Calculated properties

Formula, Space group, System, Theory, Remark, Result
"substitutional hydrogen on an oxygen site, H_O, in amorphous indium gallium tin oxide (In:Ga:Sn = 1:1:1)", -, mean over sites, HISS, "a learned potential made the glass; not checked against measurements; some of its traps are shallow in r2SCAN, and may ionise in a larger cell; at some sites another trap is over 1 eV lower", Ec − ε(-/+) -0.43 eV; EC − ε(+1/-1) after any downhill hop in each charge state -0.50 eV
N on O's site in amorphous Ga-Zn oxide (Ga:Zn = 1:2), -, mean over sites, HSE06 (relaxed in HSE06), "a learned potential made the glass; not checked against measurements, and a related check on crystals missed; the RPA puts such levels lower in energy", Ec − ε(-/+) 1.27 eV
self-trapped holes (a peroxide at charge +2) in amorphous Ga-Zn oxide (Ga:Zn = 1:5), -, "on atoms within a few Å of an O site at the top of the valence band, originally bonded to Zn at 1.90 Å, Zn at 1.98 Å, Zn at 1.98 Å, Zn at 2.01 Å", r2SCAN, "a learned potential made the glass; not checked against measurements, and a related check on crystals missed; one site in one model; the holes would rather be in the valence band", Ec − ε(0/2+) 1.46 eV; ε(0/2+) − Ev -0.11 eV
O vacancy in amorphous In-Ga-Sn-Zn oxide (In:Ga:Sn:Zn = 2:1:1:2), -, mean over sites, HSE06 (relaxed in HSE06), "a learned potential made the glass; not checked against measurements; the RPA puts such levels lower in energy; some of its traps are shallow in r2SCAN, and may ionise in a larger cell", "Ec − ε(0/2+) -0.33 eV; EC − ε(+2/0) after any downhill hop in each charge state -0.52 eV; EC − ε(+2/0), both charge states at one site -0.16 eV"
molybdenite (molybdenum disulfide), P6₃/mmc, Si at the Mo position, DD-RSH-CAM, -, Ec − ε(2-/-) 0.60 eV
"O interstitial defect in amorphous InGaZnO₄, cooling rate = 3 K/ps", -, "at a site where it rests at charge 0 as a peroxide ion, with O bonded to Zn at 2.08 Å, Ga at 2.20 Å, Zn at 2.21 Å, and O bonded to Ga at 1.93 Å, In at 2.20 Å", r2SCAN, "a learned potential made the glass; not checked against measurements, and a related check on crystals missed; the RPA puts such levels lower in energy; one site in one model; includes a lasting rearrangement of the glass", Ec − ε(2-/0) 0.93 eV
O interstitial in 4:1:1 (In:Ga:Zn) amorphous In-Ga-Zn oxide, -, "at a site where it rests at charge 0 as a peroxide ion, with O bonded to Zn at 2.01 Å, In at 2.21 Å, In at 2.65 Å, and O bonded to In at 2.20 Å, In at 2.26 Å", HISS, "a learned potential made the glass; not checked against measurements, and a related check on crystals missed; one site in one model; includes a lasting rearrangement of the glass", Ec − ε(2-/0) 0.84 eV
oxygen vacancy in amorphous indium–gallium–zinc oxide (In:Ga:Zn atomic ratio 2:3:1), -, mean over sites, HSE06, "a learned potential made the glass; not checked against measurements; the RPA puts such levels lower in energy; some of its traps are shallow in r2SCAN, and may ionise in a larger cell", Ec − ε(0/2+) -0.08 eV; EC − ε(+2/0) after any downhill hop in each charge state -0.20 eV
O interstitial in 3:1:1 (In:Ga:Zn) amorphous In-Ga-Zn oxide, -, "at a site where it rests at charge 0 as a peroxide ion, with O bonded to Zn at 1.97 Å, Ga at 2.04 Å, and O bonded to In at 2.09 Å, In at 2.19 Å", DD-PBE0, "a learned potential made the glass; not checked against measurements, and a related check on crystals missed; one site in one model; includes a lasting rearrangement of the glass", Ec − ε(2-/0) 0.80 eV
V_O in amorphous In-Ti-O (In:Ti = 5:1 at. ratio), -, mean over sites, DD-PBE0, "a learned potential made the glass; not checked against measurements; single trapped electrons weren't searched, and may be lower in hybrids; leaves out sites that trap nothing, so probably too deep for the whole film; some of its traps are shallow in r2SCAN, and may ionise in a larger cell", "Ec − ε(0/2+) -0.12 eV; EC − ε(+2/0) after any downhill hop in each charge state -0.22 eV; EC − ε(+2/0), both charge states at one site 0.33 eV"
interstitial H in amorphous In-Ge oxide (In:Ge = 5:1), -, mean over samples, HSE06 (relaxed in HSE06), a learned potential made the glass; not checked against measurements; the RPA puts such levels lower in energy, "thermodynamic transition level (+1/-1) below EC (most favorable site per charge state, only hydride configurations at q = -1) -1.19 eV"
O-site Cl in amorphous In-Ga mixed oxide ([In]:[Ga] = 1:2), -, mean over sites, DD-PBE0, "a learned potential made the glass; not checked against measurements; some of its traps are shallow in r2SCAN, and may ionise in a larger cell", Ec − ε(-/+) -0.16 eV